Simulation summary

We ran r²SCAN on the point defect In_Nb⁰ in InNbO4 [Pnc2] (24-atom supercell, referenced to the pure elements) and found that its formation energy is 8.56 eV.

When a (1 1 0)-oriented MgTaRu2 surface [Fm-3m] (t_film = 8.8 Å) is calculated with HLE17, the work function is 4.81 eV.

When W3ReSSe7 [P1] is calculated with r²SCAN+D3(BJ) (remark: doubtful: the cell's symmetry or starting geometry may have kept it from a lower structure), the density of states within about 0.4 eV of the Fermi level is 0.201 states/eV per atom.

When the point defect Bi_Te (site 3 of 3) in Hf2Nb2S5Te3 [Pm] (on 1 of 6 sublattice sites) is calculated with rev-vdW-DF2 (remark: doubtful: the average over energy may be far from the value at the Fermi level itself, and can even change the other way), the density of states within about 0.4 eV of the Fermi level is 0.500 states/eV per atom.